{"compound": "Zr2PdH2", "space_group": "I4/mmm", "system": "(100) surface, 4.7 Å film", "method": "HSE06 hybrid DFT", "theoretical energy gap [eV]": 0.00}
{"compound": "(010)-oriented GaAlAsSb surface", "space_group": "Pmm2, orthorhombic", "system": "slab thickness = 6.3 Å", "method": "HISS", "theoretical energy gap [eV]": 0.64}
{"compound": "(10-10)-oriented Au₂Cu surface", "space_group": "P-62m, hexagonal", "system": "slab thickness = 13.0 Å", "method": "vdW-DF-C09", "workfunction [eV]": 4.92}
{"compound": "Sc₆RhTe₂", "space_group": "P31m, trigonal", "system": "point defect Rh(Sc)[0] (14-fold site), 27-atom supercell, elemental reference states", "method": "HSE06 hybrid DFT", "remark": "doubtful: it includes the strain energy of another functional's geometry", "energy of formation [eV]": -0.33}
{"compound": "Sr2GdO4", "space_group": "Pbam", "system": "(100) surface, 12.2 Å film", "method": "r2SCAN meta-GGA", "density of electronic states g(E) within roughly 0.2 eV on either side of the Fermi level [states/eV per atom]": 0.455, "spin polarization P close to the Fermi level [%]": 100, "largest single-site spin moment (m_max) [Bohr magnetons]": 6.797}
{"compound": "ZrPdGe", "space_group": "Pnma", "method": "DFT (PBEsol)", "formation energy [eV atom⁻¹]": -0.99}
{"compound": "La4AsTe3", "space_group": "Cmmm", "system": "Cl substituting for Te (site 2 of 2), 1 in 12", "method": "DFT (PBEsol)", "density of electronic states g(E) within roughly 0.4 eV on either side of the Fermi level [states/eV per atom]": 0.562}
{"compound": "(11-20)-oriented CdInSbS surface", "space_group": "R3m, rhombohedral", "system": "slab thickness = 4.4 Å", "method": "DFT-LDA", "remark": "doubtful: it includes the strain energy of another functional's geometry", "γ_surf [J m-2]": 0.36}
{"compound": "(010)-oriented Mn₅FeCo₆ surface", "space_group": "Cmmm, orthorhombic", "system": "slab thickness = 6.0 Å", "method": "HSE06 hybrid DFT", "remark": "doubtful: it includes the strain energy of another functional's geometry", "γ_surf [J m-2]": 1.24}
{"compound": "(11-20)-oriented MnCu₃Al₆ surface", "space_group": "P3m1, trigonal", "system": "slab thickness = 4.1 Å", "method": "HSE12s", "remark": "doubtful: it includes the strain energy of another functional's geometry", "γ_surf [J m-2]": 0.92}
{"compound": "(001)-oriented Au₂Ag₈In surface", "space_group": "C2/m, monoclinic", "system": "slab thickness = 6.2 Å", "method": "r2SCAN meta-GGA", "γ_surf [J m-2]": 1.12}
{"compound": "Ag₂HgSnSe₂Te₂", "space_group": "C2, monoclinic", "method": "DFT (PBEsol)", "theoretical energy gap between occupied and unoccupied states [eV]": 0.000}
{"compound": "Zr8N3O2", "space_group": "C2/m", "method": "MACE-MPA-0 (machine-learned potential)", "formation energy [eV atom⁻¹]": -1.66}
{"compound": "PtCuPS₂", "space_group": "Cmc2₁, orthorhombic", "system": "point defect P(S)[0] (next to 2 Cu and 2 Pt), 30-site supercell", "method": "r2SCAN meta-GGA", "mean outward NN displacement Δr around the defect [Å]": -0.043, "maximum displacement of a host atom from its unrelaxed position [Å]": 0.099}
{"compound": "InAl₃Sb₄", "space_group": "R3m, rhombohedral", "system": "point defect Si(Sb) (site 1 of 4), with 6.25% silicon", "method": "DFT (PBEsol)", "theoretical maximum bandgap in the neighbourhood of the Fermi energy [eV]": 0.724, "theoretical energy gap between occupied and unoccupied states [eV]": 0.000}
{"compound": "Ti₈C₃N₄", "space_group": "C2/m, monoclinic", "system": "point defect B(C) (site 2 of 2), sublattice concentration 1/6", "method": "r2SCAN meta-GGA", "ΔE_sub [eV]": 1.05}